- FeCo4 (R-3m): r²SCAN ΔH_f -0.08 eV atom⁻¹